DFT results

r2SCAN run on UAuGa in P63/mmc finished: permittivity at 633 nm (ε1) = 1.7, permittivity at 633 nm (ε2) = 31